orthorhombic C3 Ge1 Sn2 Zr2 [Cmm2] / PET-MAD-S 1.6 (machine-learned potential) (remark: doubtful: the cell and its end members may not have kept one structure) / ΔE_mix vs. P-43m Sn4GeC3 and P-43m Zr4GeC3: 75.77 meV atom⁻¹